hybrid DFT (HSE06) run on V5Se4 [I4/m] finished: volume = 15.4 Å³ per atom